DFT results

Mo(CH₂CHCH₂)₄* → Mo(CH₂CHCH₂)₃(CH₂CHCH)* + H* on Mo(110) already carrying 2.9 × 10¹⁴ CH₂CHCH₂/cm², periodic surface cell of 1.75 square nanometres | harmonic transition-state theory on r2SCAN+rVV10//rev-vdW-DF2 (remark: the same calculation in rev-vdW-DF2 missed its lab check on clean surfaces' barriers; the layer rearranges into a higher form than its reference, and a lower one may exist; the search may have missed a lower arrangement of the layer; a lower path may have been missed; may be too fast, as any rise to the separated fragments isn't counted) | log₁₀ of the forward rate constant kf (s⁻¹) at 200 °C 6.9 | log₁₀ of the forward rate constant kf (s⁻¹) at 300 °C 8.1 | log₁₀ of the forward rate constant kf (s⁻¹) at 400 °C 8.9
Rh(acac)(CO)₂* → Rh(CH₃C(O)CHC(CH₂)O)(CO)₂* + H* on Rh(211) with 7.3 preadsorbed CO per nm², 1.78 nm² cell, acac: acetylacetonate | harmonic transition-state theory on r2SCAN+rVV10//rev-vdW-DF2 (remark: the same calculation in rev-vdW-DF2 missed its lab check on clean surfaces' barriers; the barrier may be too high, as the path starts above the reactants' lowest state; the slab's lower magnetic state isn't used; may be too fast, as any rise to the separated fragments isn't counted) | log₁₀ of the forward rate constant kf (s⁻¹) at 200 °C 8.3 | log₁₀ of the forward rate constant kf (s⁻¹) at 300 °C 9.0 | log₁₀ of the forward rate constant kf (s⁻¹) at 400 °C 9.4 | log10 of the reactive sticking probability at 300 °C, assuming no blocking by the layer 0.0